Simulation summary

Ba2AuTe2F2 (space group P-4m2), neutral Ba vacancy, 28-atom cell
functional: DFT-HSE06
density of states N(E) averaged over approximately E_F ± 0.4 eV: 0.408 states/eV per atom

orthorhombic scandium monogermanide (space group Cmcm), arsenic incorporated on the germanium sublattice, 25% As substitution
functional: DFT-HSE06
density of states N(E) averaged over approximately E_F ± 0.4 eV: 0.317 states/eV per atom